{"formula": "Lu2PbBr2", "sg": "R-3m, #166", "case": "in the Lu2PbCl2 lattice", "xc": "r²SCAN+rVV10", "average DOS within approximately ±0.2 eV of the Fermi level [states/eV per atom]": 0.144}
{"formula": "CaAuZn2Ge", "sg": "I4mm, #107", "xc": "HSE12s", "average DOS within approximately ±0.2 eV of the Fermi level [states/eV per atom]": 0.285}
{"formula": "Ba2Rh2Zn", "sg": "R-3m, #166", "xc": "HSE06", "remark": "doubtful", "average DOS within approximately ±0.2 eV of the Fermi level [states/eV per atom]": 0.441}
{"formula": "LaTi2Ga2", "sg": "I4/mmm, #139", "xc": "MS-PBEl", "average DOS within approximately ±0.2 eV of the Fermi level [states/eV per atom]": 0.819, "spin polarisation near the Fermi level [%]": 12.12, "largest local magnetic moment (spin contribution) [μB]": 0.878}
{"formula": "Ir7Ga", "sg": "Fm-3m, #225", "xc": "MS-B86bl", "average DOS within approximately ±0.2 eV of the Fermi level [states/eV per atom]": 0.917}
{"formula": "YPd2Cd", "sg": "P6_3/mmc, #194", "case": "at a pressure of 9 GPa", "xc": "HSE06", "average DOS within approximately ±0.2 eV of the Fermi level [states/eV per atom]": 0.342}
{"formula": "PtCdAgZn", "sg": "P4mm, #99", "xc": "PBEsol", "average DOS within approximately ±0.2 eV of the Fermi level [states/eV per atom]": 0.311, "arithmetic mean of the Voigt and Reuss shear moduli [GPa]": 30.46, "Young's modulus (Voigt–Reuss–Hill average) [GPa]": 83.94, "elastic tensor component C11 [GPa]": 167.7, "elastic tensor component C12 [GPa]": 79.28, "elastic tensor component C13 [GPa]": 104.6}
{"formula": "Pt3Zn", "sg": "P-6m2, #187", "xc": "WC", "average DOS within approximately ±0.2 eV of the Fermi level [states/eV per atom]": 0.843, "⟨v_F⟩ [10⁵ m/s]": 4.687}
{"formula": "FePdPt2", "sg": "P4/mmm, #123", "case": "-0.75% uniaxial deformation along [110]", "xc": "r2SCAN", "average DOS within approximately ±0.2 eV of the Fermi level [states/eV per atom]": 0.650, "largest local magnetic moment (spin contribution) [μB]": 3.567, "energy relative to the unstrained structure [meV/atom]": 0.645, "applied uniaxial stress (σ > 0 for tension) [GPa]": -1.909}
{"formula": "ZrCuIn", "sg": "F-43m, #216", "xc": "HSEsol", "average DOS within approximately ±0.2 eV of the Fermi level [states/eV per atom]": 0.125, "arithmetic mean of the Voigt and Reuss shear moduli [GPa]": 64.86, "Young's modulus (Voigt–Reuss–Hill average) [GPa]": 163.9, "elastic tensor component C11 [GPa]": 211.6, "elastic tensor component C12 [GPa]": 67.12, "elastic tensor component C44 [GPa]": 60.36}
{"formula": "Gd3As2Bi", "sg": "P-3m1", "xc": "PBEsol+U+SOC", "average DOS within approximately ±0.2 eV of the Fermi level [states/eV per atom]": 0.259, "largest local magnetic moment (spin contribution) [μB]": 6.855, "maximum on-site orbital magnetic moment (absolute value) [μB]": 0.005}
{"formula": "La3Sn", "sg": "I4/mmm, #139", "xc": "WC", "average DOS within approximately ±0.2 eV of the Fermi level [states/eV per atom]": 1.264, "⟨v_F⟩ [10⁵ m/s]": 3.746}
{"formula": "La2YO3", "sg": "P-3m1", "case": "-2.4% biaxial strain in the (0001) plane", "xc": "rSCAN", "average DOS within approximately ±0.2 eV of the Fermi level [states/eV per atom]": 0.450, "energy relative to the unstrained structure [meV/atom]": 9.628, "average in-plane stress (tensile positive) [GPa]": -4.295}
{"formula": "Ti2Mo", "sg": "Fmmm, #69", "case": "in the V2Mo lattice", "xc": "optB86b-vdW", "average DOS within approximately ±0.2 eV of the Fermi level [states/eV per atom]": 1.442, "⟨v_F⟩ [10⁵ m/s]": 3.117}
{"formula": "TaIr2Ga", "sg": "I4/mmm, #139", "xc": "PBEsol", "average DOS within approximately ±0.2 eV of the Fermi level [states/eV per atom]": 0.274, "⟨v_F⟩ [10⁵ m/s]": 4.072, "arithmetic mean of the Voigt and Reuss shear moduli [GPa]": 88.65, "Young's modulus (Voigt–Reuss–Hill average) [GPa]": 240.5, "elastic tensor component C11 [GPa]": 343.5, "elastic tensor component C12 [GPa]": 266.8}
{"formula": "HfCuAg3Zn", "sg": "R3m, #160", "xc": "HSE03+SOC", "average DOS within approximately ±0.2 eV of the Fermi level [states/eV per atom]": 0.211}
{"formula": "ScZn2Sb", "sg": "I4/mmm, #139", "xc": "mBEEF", "average DOS within approximately ±0.2 eV of the Fermi level [states/eV per atom]": 0.569, "⟨v_F⟩ [10⁵ m/s]": 6.248}
{"formula": "TiRuPtCu", "sg": "Pmmm, #47", "xc": "PBEsol", "average DOS within approximately ±0.2 eV of the Fermi level [states/eV per atom]": 0.941, "⟨v_F⟩ [10⁵ m/s]": 2.606, "arithmetic mean of the Voigt and Reuss shear moduli [GPa]": 98.91, "Young's modulus (Voigt–Reuss–Hill average) [GPa]": 260.4, "orientationally averaged unscreened plasma frequency [eV]": 4.189, "direction-averaged ρλ [10⁻¹⁶ Ω m²]": 9.589}
{"formula": "CoRu7", "sg": "Fm-3m, #225", "xc": "PBEsol+SOC", "average DOS within approximately ±0.2 eV of the Fermi level [states/eV per atom]": 1.016}
{"formula": "MgCu2-type BaPt2", "xc": "LDA", "average DOS within approximately ±0.2 eV of the Fermi level [states/eV per atom]": 0.568}
{"formula": "Sn7C", "sg": "Amm2, #38", "xc": "LDA", "average DOS within approximately ±0.2 eV of the Fermi level [states/eV per atom]": 0.302}
{"formula": "MoAl4", "sg": "I4/m, #87", "case": "in the CoAl4 lattice", "xc": "r2SCAN", "average DOS within approximately ±0.2 eV of the Fermi level [states/eV per atom]": 0.576}
{"formula": "Mg2TaIn", "sg": "P4/mmm", "xc": "PBEsol", "average DOS within approximately ±0.2 eV of the Fermi level [states/eV per atom]": 0.406, "⟨v_F⟩ [10⁵ m/s]": 4.856, "arithmetic mean of the Voigt and Reuss shear moduli [GPa]": 56.84, "Young's modulus (Voigt–Reuss–Hill average) [GPa]": 140.2, "elastic tensor component C11 [GPa]": 149.1, "elastic tensor component C12 [GPa]": 76.47}
{"formula": "Ca2Ir3Si", "sg": "R-3m, #166", "xc": "HISS", "average DOS within approximately ±0.2 eV of the Fermi level [states/eV per atom]": 0.412}